DFT results

RbLiO2 (P63/mmc, No. 194); DFT-r2SCAN; static relative permittivity: 8.5
Zn4SeS3F4 (P1, No. 1); DFT-r2SCAN; static relative permittivity: 5.4